Simulation summary

alpha-quartz silica [P3221], pair made of substitutional P on the Si site and interstitial F, charge +1, spin 1/2, about C1 symmetry, nucleus: O with 2 Si at 1.60 to 1.61 Å, 2.58 Å from the atom with the most spin; HSE06 (remark: HSE06, which gave the structure, may spread the hole too far); ¹⁷O principal hyperfine coupling constant (smallest in magnitude) -2.11 MHz; ¹⁷O HFC principal value A_ii (second largest in magnitude) -2.34 MHz; oxygen-17 hyperfine interaction tensor eigenvalue farthest from zero -18.7 MHz; core contribution to the ¹⁷O Fermi contact term 4.27 MHz
polar orthorhombic hafnium oxide [Pca21], interstitial O, charge +1, spin 1/2, about C1 symmetry, nucleus: O with 3 Hf at 2.06 to 2.15 Å, 2.55 Å from the atom with the most spin; HSE06 (remark: this charge is never the stable one; the electron may be partly the host's own); ¹⁷O principal hyperfine coupling constant (smallest in magnitude) -2.11 MHz; ¹⁷O HFC principal value A_ii (second largest in magnitude) -2.28 MHz; oxygen-17 hyperfine interaction tensor eigenvalue farthest from zero -21.0 MHz; core contribution to the ¹⁷O Fermi contact term 5.08 MHz